Relaxed structures from a DFT study of the etch step (*Si)2(*SiI)SiI + H2O(g) + H2O(g) → (*Si)2(*SiI)Si(OH) + HI(g) + H2O(g) (H2O replacing I, with a second H2O as the proton's relay) on Si(100)-(2×1), with one I on each dimer atom

They can include metastable forms, forms that only their symmetry keeps from distorting, and reference structures, such as a clean host or a free molecule. Many lattices were held, and may come from another functional. Learned potentials proposed many of the starting structures, and made any amorphous part.

A slab (20 H, 8 I, 2 O and 56 Si atoms), relaxed in r2SCAN+rVV10 with the first 32 atoms held:
86
Lattice="10.8715 0 0 0 10.8715 0 0 0 30" pbc="T T F"
H 0.806 0.806 6.005
H 6.239 0.804 6
H 1.912 1.912 6.005
H 7.35 1.914 6
H 3.524 3.524 6.005
H 8.957 3.522 6
H 4.63 4.63 6.005
H 10.068 4.632 6
H 0.804 6.239 6
H 6.242 6.242 6.005
H 7.348 7.348 6.005
H 1.914 7.35 6
H 3.522 8.957 6
H 8.959 8.959 6.005
H 4.632 10.068 6
H 10.066 10.066 6.005
Si 0 0 6.928
Si 5.436 0 6.928
Si 2.718 2.718 6.928
Si 8.154 2.718 6.928
Si 0 5.436 6.928
Si 5.436 5.436 6.928
Si 2.718 8.154 6.928
Si 8.154 8.154 6.928
Si 4.077 1.359 8.287
Si 9.513 1.359 8.287
Si 1.359 4.077 8.287
Si 6.795 4.077 8.287
Si 4.077 6.795 8.287
Si 9.513 6.795 8.287
Si 1.359 9.513 8.287
Si 6.795 9.513 8.287
Si 5.455 2.69 9.631
Si 10.848 2.742 9.645
Si 8.19 5.408 9.636
Si 2.689 5.462 9.647
Si 0.02 8.127 9.643
Si 5.416 8.182 9.634
Si 2.729 10.858 9.647
Si 8.138 0.019 9.651
Si 1.342 1.363 10.937
Si 4.069 4.061 10.902
Si 6.823 6.81 10.889
Si 9.525 9.506 10.935
Si 6.796 1.371 11.072
Si 9.524 4.08 11.092
Si 1.339 6.792 11.092
Si 4.068 9.51 11.064
Si 5.486 5.412 12.154
Si 2.703 2.725 12.25
Si 8.166 8.145 12.258
Si 0.002 10.859 12.277
Si 5.422 0.013 12.446
Si 8.157 2.723 12.481
Si 10.868 5.429 12.524
Si 2.723 8.143 12.463
Si 4.164 6.649 13.591
Si 9.541 1.274 13.747
Si 4.016 1.442 13.7
Si 6.723 4.159 13.696
Si 6.847 9.468 13.685
Si 1.443 4.006 13.775
Si 9.438 6.861 13.792
Si 1.329 9.576 13.76
Si 5.855 7.67 14.796
Si 0.475 2.173 14.919
Si 4.909 3.274 14.856
Si 7.562 5.997 14.948
Si 2.244 0.54 14.956
Si 3.169 5.033 15.043
Si 10.381 8.701 14.96
Si 8.614 10.329 14.964
O 1.982 6.606 15.385
H 1.112 6.227 15.79
O 10.801 5.41 16.072
H 2.378 7.202 16.053
H 0.179 4.622 16.596
H 10.114 5.834 16.623
I 6.093 2.49 16.857
I 4.763 8.163 16.949
I 10.452 2.372 17.238
I 2.865 0.449 17.333
I 7.895 10.309 17.323
I 7.833 5.836 17.425
I 0.205 8.49 17.352
I 2.995 4.667 17.59

A slab (20 H, 8 I, 2 O and 56 Si atoms), relaxed in r2SCAN+rVV10 with the first 32 atoms held:
86
Lattice="10.8715 0 0 0 10.8715 0 0 0 30" pbc="T T F"
H 0.806 0.806 6.005
H 6.239 0.804 6
H 1.912 1.912 6.005
H 7.35 1.914 6
H 3.524 3.524 6.005
H 8.957 3.522 6
H 4.63 4.63 6.005
H 10.068 4.632 6
H 0.804 6.239 6
H 6.242 6.242 6.005
H 7.348 7.348 6.005
H 1.914 7.35 6
H 3.522 8.957 6
H 8.959 8.959 6.005
H 4.632 10.068 6
H 10.066 10.066 6.005
Si 0 0 6.928
Si 5.436 0 6.928
Si 2.718 2.718 6.928
Si 8.154 2.718 6.928
Si 0 5.436 6.928
Si 5.436 5.436 6.928
Si 2.718 8.154 6.928
Si 8.154 8.154 6.928
Si 4.077 1.359 8.287
Si 9.513 1.359 8.287
Si 1.359 4.077 8.287
Si 6.795 4.077 8.287
Si 4.077 6.795 8.287
Si 9.513 6.795 8.287
Si 1.359 9.513 8.287
Si 6.795 9.513 8.287
Si 8.134 0.021 9.638
Si 5.462 2.688 9.644
Si 10.849 2.74 9.646
Si 8.175 5.412 9.639
Si 2.698 5.456 9.635
Si 0.019 8.132 9.646
Si 5.415 8.177 9.644
Si 2.736 10.857 9.643
Si 1.362 1.368 10.931
Si 4.076 4.074 10.908
Si 6.798 6.79 10.918
Si 9.508 9.518 10.923
Si 6.804 1.35 11.081
Si 9.502 4.071 11.079
Si 1.364 6.788 11.07
Si 4.078 9.524 11.072
Si 10.87 0.004 12.244
Si 2.728 2.731 12.249
Si 5.442 5.417 12.226
Si 8.145 8.157 12.242
Si 5.444 0 12.482
Si 8.153 2.706 12.491
Si 10.87 5.428 12.462
Si 2.724 8.155 12.453
Si 9.583 1.283 13.749
Si 4.033 1.444 13.722
Si 1.404 4.004 13.732
Si 6.711 4.121 13.732
Si 4.154 6.726 13.679
Si 9.459 6.865 13.699
Si 6.849 9.428 13.744
Si 1.291 9.565 13.701
Si 2.264 0.469 14.891
Si 0.546 2.164 14.94
Si 3.172 4.983 14.909
Si 7.677 5.922 14.881
Si 5.946 7.593 14.94
Si 10.376 8.653 14.936
Si 8.647 10.349 14.935
Si 4.875 3.28 14.962
O 2.735 5.494 16.443
H 3.347 6.184 16.784
I 8.404 5.317 17.141
I 3.06 10.755 17.113
I 7.882 0.014 17.198
I 0.222 8.225 17.248
I 0.2 2.536 17.339
I 5.237 7.71 17.314
I 5.195 3.097 17.393
H 1.958 5.202 17.844
H 0.63 5.561 18.609
O 1.547 5.274 18.763
H 2.061 6.149 19.29
I 2.887 7.749 20.138

A slab (20 H, 8 I, 2 O and 56 Si atoms), relaxed in r2SCAN+rVV10 with the first 32 atoms held:
86
Lattice="10.8715 0 0 0 10.8715 0 0 0 30" pbc="T T F"
H 0.806 0.806 6.005
H 6.239 0.804 6
H 1.912 1.912 6.005
H 7.35 1.914 6
H 3.524 3.524 6.005
H 8.957 3.522 6
H 4.63 4.63 6.005
H 10.068 4.632 6
H 0.804 6.239 6
H 6.242 6.242 6.005
H 7.348 7.348 6.005
H 1.914 7.35 6
H 3.522 8.957 6
H 8.959 8.959 6.005
H 4.632 10.068 6
H 10.066 10.066 6.005
Si 0 0 6.928
Si 5.436 0 6.928
Si 2.718 2.718 6.928
Si 8.154 2.718 6.928
Si 0 5.436 6.928
Si 5.436 5.436 6.928
Si 2.718 8.154 6.928
Si 8.154 8.154 6.928
Si 4.077 1.359 8.287
Si 9.513 1.359 8.287
Si 1.359 4.077 8.287
Si 6.795 4.077 8.287
Si 4.077 6.795 8.287
Si 9.513 6.795 8.287
Si 1.359 9.513 8.287
Si 6.795 9.513 8.287
Si 8.132 0.022 9.632
Si 10.849 2.741 9.65
Si 8.176 5.413 9.634
Si 2.696 5.458 9.631
Si 5.413 8.178 9.65
Si 2.74 10.849 9.634
Si 5.46 2.694 9.652
Si 0.024 8.13 9.652
Si 1.364 1.349 10.917
Si 4.067 4.086 10.916
Si 6.804 6.789 10.915
Si 9.502 9.52 10.916
Si 6.809 1.346 11.08
Si 9.503 4.087 11.079
Si 1.373 6.782 11.08
Si 4.067 9.523 11.08
Si 10.866 -0.001 12.237
Si 2.716 2.717 12.232
Si 5.434 5.441 12.231
Si 8.152 8.155 12.236
Si 8.159 2.715 12.478
Si 0.002 5.434 12.477
Si 2.721 8.152 12.479
Si 5.442 10.867 12.478
Si 9.606 1.311 13.73
Si 4.038 1.454 13.709
Si 1.403 3.981 13.723
Si 6.702 4.121 13.704
Si 4.177 6.756 13.726
Si 9.475 6.892 13.715
Si 6.843 9.416 13.728
Si 1.26 9.551 13.714
Si 2.277 0.441 14.845
Si 7.71 5.883 14.843
Si 3.175 4.98 14.852
Si 8.599 10.423 14.882
Si 0.575 2.139 14.984
Si 4.878 3.285 14.972
Si 6.01 7.58 14.998
Si 10.305 8.722 14.989
I 8.639 4.98 16.919
I 3.246 10.417 16.911
I 7.666 0.337 16.994
I 2.278 5.819 16.968
I 0.32 2.291 17.438
I 5.152 3.069 17.4
I 5.792 7.74 17.441
I 10.558 8.512 17.427
H 2.617 1.349 19.15
O 5.5 0.313 19.641
H 4.674 0.787 19.853
H 3.064 2.601 19.879
O 3.016 1.644 19.982
H 5.773 10.783 20.471

A slab (20 H, 8 I, 2 O and 56 Si atoms), relaxed in r2SCAN+rVV10 with the first 32 atoms held:
86
Lattice="10.8715 0 0 0 10.8715 0 0 0 30" pbc="T T F"
H 0.806 0.806 6.005
H 6.239 0.804 6
H 1.912 1.912 6.005
H 7.35 1.914 6
H 3.524 3.524 6.005
H 8.957 3.522 6
H 4.63 4.63 6.005
H 10.068 4.632 6
H 0.804 6.239 6
H 6.242 6.242 6.005
H 7.348 7.348 6.005
H 1.914 7.35 6
H 3.522 8.957 6
H 8.959 8.959 6.005
H 4.632 10.068 6
H 10.066 10.066 6.005
Si 0 0 6.928
Si 5.436 0 6.928
Si 2.718 2.718 6.928
Si 8.154 2.718 6.928
Si 0 5.436 6.928
Si 5.436 5.436 6.928
Si 2.718 8.154 6.928
Si 8.154 8.154 6.928
Si 4.077 1.359 8.287
Si 9.513 1.359 8.287
Si 1.359 4.077 8.287
Si 6.795 4.077 8.287
Si 4.077 6.795 8.287
Si 9.513 6.795 8.287
Si 1.359 9.513 8.287
Si 6.795 9.513 8.287
Si 8.131 0.022 9.632
Si 10.849 2.741 9.65
Si 8.176 5.414 9.633
Si 2.695 5.457 9.631
Si 5.412 8.177 9.65
Si 2.74 10.85 9.634
Si 5.459 2.695 9.653
Si 0.024 8.13 9.653
Si 1.367 1.354 10.918
Si 4.066 4.086 10.917
Si 6.803 6.788 10.915
Si 9.504 9.523 10.917
Si 6.808 1.346 11.079
Si 9.502 4.086 11.078
Si 1.373 6.782 11.08
Si 4.065 9.522 11.079
Si 0 0.003 12.235
Si 2.716 2.721 12.24
Si 5.432 5.44 12.231
Si 8.152 8.156 12.233
Si 8.157 2.715 12.478
Si 0.003 5.432 12.476
Si 2.72 8.152 12.48
Si 5.437 10.869 12.475
Si 9.611 1.316 13.728
Si 4.036 1.451 13.714
Si 1.402 3.984 13.732
Si 6.694 4.114 13.707
Si 4.173 6.75 13.725
Si 9.475 6.891 13.709
Si 6.836 9.417 13.722
Si 1.259 9.552 13.713
Si 7.702 5.885 14.828
Si 2.279 0.435 14.855
Si 3.171 4.986 14.869
Si 8.606 10.417 14.858
Si 0.581 2.143 14.992
Si 4.868 3.279 14.984
Si 6.009 7.585 14.994
Si 10.302 8.715 14.985
I 8.595 4.9 16.893
I 3.182 10.366 16.922
I 7.744 0.434 16.965
I 2.394 5.912 16.992
I 5.074 3.037 17.422
I 5.861 7.788 17.441
I 10.566 8.496 17.412
I 0.41 2.329 17.452
H 0.388 4.827 19.047
H 10.133 5.834 19.189
O 10.853 5.426 19.688
O 1.791 7.557 19.893
H 1.186 6.795 19.966
H 2.16 7.668 20.774

A slab (20 H, 8 I, 2 O and 56 Si atoms), relaxed in r2SCAN+rVV10 with the first 32 atoms held:
86
Lattice="10.8715 0 0 0 10.8715 0 0 0 30" pbc="T T F"
H 0.806 0.806 6.005
H 6.239 0.804 6
H 1.912 1.912 6.005
H 7.35 1.914 6
H 3.524 3.524 6.005
H 8.957 3.522 6
H 4.63 4.63 6.005
H 10.068 4.632 6
H 0.804 6.239 6
H 6.242 6.242 6.005
H 7.348 7.348 6.005
H 1.914 7.35 6
H 3.522 8.957 6
H 8.959 8.959 6.005
H 4.632 10.068 6
H 10.066 10.066 6.005
Si 0 0 6.928
Si 5.436 0 6.928
Si 2.718 2.718 6.928
Si 8.154 2.718 6.928
Si 0 5.436 6.928
Si 5.436 5.436 6.928
Si 2.718 8.154 6.928
Si 8.154 8.154 6.928
Si 4.077 1.359 8.287
Si 9.513 1.359 8.287
Si 1.359 4.077 8.287
Si 6.795 4.077 8.287
Si 4.077 6.795 8.287
Si 9.513 6.795 8.287
Si 1.359 9.513 8.287
Si 6.795 9.513 8.287
Si 8.132 0.022 9.632
Si 8.176 5.413 9.632
Si 2.696 5.458 9.632
Si 2.74 10.85 9.633
Si 5.459 2.695 9.651
Si 10.849 2.741 9.652
Si 0.024 8.13 9.651
Si 5.412 8.177 9.651
Si 1.368 1.35 10.917
Si 4.067 4.084 10.916
Si 6.803 6.786 10.915
Si 9.505 9.521 10.915
Si 6.808 1.349 11.079
Si 9.501 4.088 11.08
Si 1.371 6.783 11.079
Si 4.064 9.525 11.08
Si 2.718 2.717 12.236
Si 5.434 5.435 12.232
Si 8.154 8.154 12.231
Si 0 10.87 12.235
Si 5.436 0.002 12.476
Si 8.155 2.718 12.48
Si 0.001 5.435 12.477
Si 2.717 8.154 12.478
Si 9.613 1.318 13.72
Si 4.037 1.456 13.72
Si 1.4 3.98 13.72
Si 6.696 4.118 13.717
Si 4.175 6.754 13.716
Si 9.474 6.895 13.714
Si 6.838 9.418 13.714
Si 1.262 9.553 13.721
Si 7.701 5.892 14.839
Si 2.272 0.446 14.854
Si 3.164 4.992 14.852
Si 8.6 10.426 14.852
Si 0.572 2.147 14.993
Si 4.864 3.291 14.99
Si 6.004 7.592 14.987
Si 10.299 8.725 14.991
I 7.688 0.458 16.933
I 8.632 4.958 16.909
I 2.251 5.9 16.93
I 3.172 10.409 16.939
I 0.377 2.335 17.437
I 5.05 3.086 17.44
I 5.801 7.771 17.43
I 10.491 8.527 17.435
H 6.443 5.203 19.083
O 6.41 5.449 20.016
H 7.257 5.878 20.183
H 6.618 4.748 21.875
O 7.159 4.959 22.648
H 6.986 4.259 23.281

A slab (20 H, 8 I, 2 O and 56 Si atoms), relaxed in r2SCAN+rVV10 with the first 32 atoms held:
86
Lattice="10.8715 0 0 0 10.8715 0 0 0 30" pbc="T T F"
H 0.806 0.806 6.005
H 6.239 0.804 6
H 1.912 1.912 6.005
H 7.35 1.914 6
H 3.524 3.524 6.005
H 8.957 3.522 6
H 4.63 4.63 6.005
H 10.068 4.632 6
H 0.804 6.239 6
H 6.242 6.242 6.005
H 7.348 7.348 6.005
H 1.914 7.35 6
H 3.522 8.957 6
H 8.959 8.959 6.005
H 4.632 10.068 6
H 10.066 10.066 6.005
Si 0 0 6.928
Si 5.436 0 6.928
Si 2.718 2.718 6.928
Si 8.154 2.718 6.928
Si 0 5.436 6.928
Si 5.436 5.436 6.928
Si 2.718 8.154 6.928
Si 8.154 8.154 6.928
Si 4.077 1.359 8.287
Si 9.513 1.359 8.287
Si 1.359 4.077 8.287
Si 6.795 4.077 8.287
Si 4.077 6.795 8.287
Si 9.513 6.795 8.287
Si 1.359 9.513 8.287
Si 6.795 9.513 8.287
Si 5.458 2.696 9.631
Si 10.85 2.739 9.635
Si 8.177 5.413 9.649
Si 0.022 8.132 9.631
Si 5.413 8.176 9.634
Si 2.74 10.849 9.65
Si 8.131 0.023 9.653
Si 2.694 5.459 9.652
Si 1.351 1.364 10.919
Si 4.085 4.066 10.915
Si 6.788 6.802 10.916
Si 9.524 9.503 10.916
Si 6.782 1.373 11.079
Si 9.522 4.067 11.079
Si 1.345 6.809 11.079
Si 4.086 9.503 11.079
Si 2.719 2.716 12.235
Si 5.438 5.432 12.231
Si 8.158 8.151 12.233
Si 0.002 10.867 12.24
Si 5.431 0.004 12.476
Si 8.151 2.721 12.477
Si 10.868 5.439 12.477
Si 2.714 8.159 12.478
Si 9.552 1.265 13.713
Si 3.98 1.403 13.728
Si 1.457 4.039 13.709
Si 6.751 4.174 13.725
Si 4.114 6.696 13.705
Si 9.418 6.841 13.727
Si 6.894 9.476 13.704
Si 1.315 9.607 13.736
Si 0.438 2.284 14.849
Si 5.886 7.705 14.822
Si 4.979 3.176 14.86
Si 10.416 8.606 14.875
Si 2.137 0.58 14.989
Si 3.282 4.877 14.986
Si 7.58 6.007 14.992
Si 8.717 10.311 14.982
I 10.391 3.226 16.91
I 4.968 8.698 16.873
I 5.841 2.302 16.973
I 0.316 7.688 17.005
I 2.309 0.404 17.45
I 3.016 5.111 17.409
I 7.722 5.814 17.441
I 8.498 10.55 17.42
H 2.35 8.773 18.977
H 3.545 7.949 19.431
O 2.702 8.3 19.744
O 1.024 6.07 19.914
H 1.592 6.861 19.985
H 0.611 5.985 20.777

A slab (17 H, 7 I, 1 O and 56 Si atoms), relaxed in r2SCAN+rVV10 with the first 32 atoms held:
81
Lattice="10.8715 0 0 0 10.8715 0 0 0 30" pbc="T T F"
H 0.806 0.806 6.005
H 6.239 0.804 6
H 1.912 1.912 6.005
H 7.35 1.914 6
H 3.524 3.524 6.005
H 8.957 3.522 6
H 4.63 4.63 6.005
H 10.068 4.632 6
H 0.804 6.239 6
H 6.242 6.242 6.005
H 7.348 7.348 6.005
H 1.914 7.35 6
H 3.522 8.957 6
H 8.959 8.959 6.005
H 4.632 10.068 6
H 10.066 10.066 6.005
Si 0 0 6.928
Si 5.436 0 6.928
Si 2.718 2.718 6.928
Si 8.154 2.718 6.928
Si 0 5.436 6.928
Si 5.436 5.436 6.928
Si 2.718 8.154 6.928
Si 8.154 8.154 6.928
Si 4.077 1.359 8.287
Si 9.513 1.359 8.287
Si 1.359 4.077 8.287
Si 6.795 4.077 8.287
Si 4.077 6.795 8.287
Si 9.513 6.795 8.287
Si 1.359 9.513 8.287
Si 6.795 9.513 8.287
Si 8.133 0.021 9.634
Si 5.464 2.688 9.648
Si 10.849 2.74 9.645
Si 8.175 5.413 9.64
Si 2.695 5.458 9.628
Si 5.414 8.177 9.643
Si 2.738 10.855 9.642
Si 0.018 8.135 9.653
Si 1.36 1.363 10.927
Si 4.07 4.079 10.901
Si 6.795 6.791 10.918
Si 9.5 9.524 10.929
Si 6.812 1.344 11.085
Si 9.503 4.071 11.077
Si 1.368 6.785 11.07
Si 4.081 9.525 11.073
Si 2.721 2.734 12.236
Si 5.429 5.424 12.22
Si 8.138 8.158 12.247
Si 10.863 0.013 12.25
Si 8.164 2.7 12.492
Si 0.003 5.422 12.459
Si 2.731 8.153 12.453
Si 5.45 10.865 12.488
Si 4.037 1.454 13.701
Si 1.412 4.002 13.729
Si 6.701 4.114 13.7
Si 4.152 6.728 13.697
Si 9.466 6.867 13.685
Si 1.287 9.559 13.688
Si 9.602 1.299 13.78
Si 6.852 9.427 13.772
Si 2.27 0.46 14.85
Si 7.697 5.882 14.847
Si 4.863 3.292 14.945
Si 3.156 4.995 14.924
Si 10.378 8.649 14.939
Si 8.661 10.359 14.941
Si 0.581 2.175 14.987
Si 5.971 7.561 14.951
O 2.631 5.435 16.417
I 8.518 5.014 16.976
H 3.26 5.92 16.971
I 3.175 10.539 16.976
I 7.946 0.121 17.196
I 0.079 8.102 17.254
I 0.468 2.567 17.409
I 5.133 3.045 17.381
I 5.479 7.598 17.385
